Computed values

crystal & symmetry & functional & σ$_{abs}$/V for a small spherical nanoparticle in water at λ = 400–700 nm [μm²/μm³] & σ$_{abs}$/V for a small spherical nanoparticle in water at λ = 700–1350 nm [μm²/μm³] \\
\hline
tetragonal Zn$_4$AuPd$_5$ & P4/mmm & r2SCAN & 24 & 4.6 \\
monoclinic AuIrSr$_6$ & C2/m & r2SCAN+rVV10 & 45 & 8.5 \\
rhombohedral Zn$_{16}$PtSc$_2$ & R3m & r2SCAN & 12 & 5.0 \\
tetragonal Cu$_2$BaSb$_3$ & I4/mmm & r2SCAN+rVV10 & 22 & 5.8 \\
tetragonal ordered BaRhSn$_{0.5}$Si$_{0.5}$ & P4mm & r2SCAN+rVV10 & 20 & 7.8 \\
Pd5AgTe & P4/mmm & r2SCAN & 18 & 4.8 \\
cubic Mg$_{23}$La$_6$P & Fm$\bar{3}$m & r2SCAN & 19 & 3.8 \\
cubic Co$_4$Ca$_3$Si$_4$ & I$\bar{4}$3m & r2SCAN & 16 & 7.4 \\
trigonal Zn$_2$PdSc$_3$ & P$\bar{3}$m1 & r2SCAN & 22 & 9.4 \\
tetragonal Sn$_4$AgIr$_3$Ca$_2$ & P$\bar{4}$m2 & r2SCAN & 29 & 4.8 \\
tetragonal Cu$_4$Zr$_3$Ge$_6$ & I4/mmm & r2SCAN & 14 & 4.1 \\
Pd4Cu3Zn2 & P-3m1 & r2SCAN & 22 & 4.8 \\